{"compound": "L21 NbRu₂Al", "system": "Cu dopant on an Al site, 1-in-8 replacement", "method": "r²SCAN", "electronic density of states near the Fermi level (within about 0.4 eV) [states/eV per atom]": 0.375}
{"compound": "Co2AuTe4", "space_group": "I41/amd", "system": "neutral H interstitial, 28-atom cell", "method": "HSE06", "electronic density of states near the Fermi level (within about 0.4 eV) [states/eV per atom]": 0.222}
{"compound": "MgSnIn₄S₈ (magnesium tin indium sulfide)", "space_group": "R3m, No. 160", "system": "Hg dopant on an In site (6-fold site), 1-in-8 replacement", "method": "N12", "electronic density of states near the Fermi level (within about 0.4 eV) [states/eV per atom]": 0.153}
{"compound": "intermetallic NiCu₂", "space_group": "P3̄m1, No. 164", "system": "neutral B interstitial, supercell size: 27 atoms", "method": "r2SCAN+rVV10", "electronic density of states near the Fermi level (within about 0.4 eV) [states/eV per atom]": 0.562}